We ran PBEsol on Ir4PdNiSi4 (C2/m, No. 12) and found that its E_f is -0.58 eV per atom.
When the (010) surface of Ga4NP2As (Cm) (7.4 Å film) is calculated with r2SCAN, the ionization potential (IP) is 5.63 eV.
We ran r2SCAN on a sulfur substitutional on phosphorus (S_P) in Y2PTe (R3m, No. 160) (dopant: S, 25%) and found that its D(E) averaged from about 0.4 eV below to about 0.4 eV above E_F is 0.407 states/eV per atom.
We ran HSE06 on a cadmium substitutional on vanadium (Cd_V) in V2ZnO4 (I41/amd, No. 141) (1 in every 8 substituted) (remark: not the ground state) and found that its substitution energy E_sub is 4.59 eV.
We ran HSE06 on a molybdenum substitutional on phosphorus (Mo_P) in CuPN2 (I-42d, No. 122) (dopant: Mo, 10%) (remark: doubtful: differences from other cells or methods may come from unequal k-meshes, smearings or other settings) and found that its maximum site-projected spin moment is 0.569 μ_B.
When a neutral tellurium-on-gallium antisite defect (Te_Ga) (site 2 of 3) in Ga3In5TeSe7 (P3m1, No. 156) (48 atoms per supercell) is calculated with r2SCAN+D3(BJ), the mean radial shift ⟨Δr⟩ of the defect's first neighbours (negative if inward) is 0.369 Å and the maximum host-atom displacement is 0.588 Å.
We ran r2SCAN on the (110) surface plane of Pd3Co (P4/mmm, No. 123) (5.7 Å thick film) and found that its total magnetic moment per atom is 0.81 μB per atom.
When GaRh3CaGe (P-6m2, No. 187) is calculated with HSE06, the D(E) averaged from about 0.4 eV below to about 0.4 eV above E_F is 0.342 states/eV per atom.